DFT results

| compound | space group | case | theory | remark | result |
|---|---|---|---|---|---|
| TiMo4Te6Se4 | P3m1, No. 156 | - | rev-vdW-DF2 | doubtful: the average over energy may be far from the value at the Fermi level itself, and can even change the other way | mean density of states in a window of roughly ±0.4 eV centred on E_F 0.558 states/eV per atom |
| orthorhombic PVO4 | Cmcm, No. 63 | no spin | DFT-PBE | doubtful | mean density of states in a window of roughly ±0.4 eV centred on E_F 0.628 states/eV per atom |
| Ti2TaMoSe8 | Pmm2, No. 25 | - | rev-vdW-DF2 | - | mean density of states in a window of roughly ±0.4 eV centred on E_F 0.526 states/eV per atom |
| Zr3Al3C5 | P6_3/mmc, No. 194 | -1% biaxial strain in the (0001) plane | DFT (r2SCAN) | - | mean density of states in a window of roughly ±0.4 eV centred on E_F 0.084 states/eV per atom; energy difference ΔE with respect to the unstrained lattice 3.880 meV per atom; half-trace of the in-plane stress tensor (compression negative) -5.207 GPa |
| ordered PdSe1.5S0.5 | P2_1, No. 4 | +2% biaxial strain in the (001) plane, other dimensions held | rev-vdW-DF2 | - | mean density of states in a window of roughly ±0.4 eV centred on E_F 0.259 states/eV per atom; energy difference ΔE with respect to the unstrained lattice 9.886 meV per atom; half-trace of the in-plane stress tensor (compression negative) 3.733 GPa |
| TiAl3C3 | P6_3/mmc, No. 194 | -2% biaxial strain in the (0001) plane | DFT-PBE | doubtful: the average over energy may be far from the value at the Fermi level itself, and can even change the other way | mean density of states in a window of roughly ±0.4 eV centred on E_F 0.208 states/eV per atom |
| TaWMo2S8 | Pmm2, No. 25 | - | PBE+D3(BJ) | - | mean density of states in a window of roughly ±0.4 eV centred on E_F 0.217 states/eV per atom |
| FeMo2 | P-3m1, No. 164 | P-3m1 order with 42% unlike pairs | DFT (LDA) | - | mean density of states in a window of roughly ±0.4 eV centred on E_F 1.002 states/eV per atom; spin polarisation in the vicinity of the Fermi level 2.68 %; largest atomic spin magnetic moment 1.887 Bohr magnetons |
| TaNb3V2N6 | P3m1, No. 156 | +0.75% biaxial strain in the (0001) plane | DFT-PBEsol | - | mean density of states in a window of roughly ±0.4 eV centred on E_F 0.183 states/eV per atom |
| Ta3Ni8Al | R3m | - | DFT (r2SCAN) | - | mean density of states in a window of roughly ±0.4 eV centred on E_F 0.965 states/eV per atom |
| Ti2VCN2 | C2/m, No. 12 | -1% biaxial strain in the (100) plane | LAK | - | mean density of states in a window of roughly ±0.4 eV centred on E_F 0.399 states/eV per atom |
| MoCrBi4 | C2, No. 5 | +3% uniaxial strain along [001], other dimensions held | DFT-PBEsol | - | mean density of states in a window of roughly ±0.4 eV centred on E_F 0.798 states/eV per atom; largest atomic spin magnetic moment 3.208 Bohr magnetons; energy difference ΔE with respect to the unstrained lattice 8.420 meV per atom; uniaxial stress (tension positive) 3.517 GPa |